First-principles data

AlN(10-10), with one F on each top Al and one H on each top N, recoil ejection of NH from the surface, 0.93 nm² cell, 0 K, initial velocity along the outward normal given to the whole NH unit, which is anchored by 3 N-Al bonds and whose N sits 1.60 Å below the top atom | r2SCAN meta-GGA | mean length of its N-Al bonds to the surface (before the kick) 1.88 Å | N-H bond length within the group (before the kick) 1.03 Å | net Bader (AIM) charge on the group in the pre-recoil state -1.58 e | net Bader charge of the kicked nitrogen atom prior to recoil -2.07 e | mean Bader charge on the bonded Al neighbors before the kick 2.41 e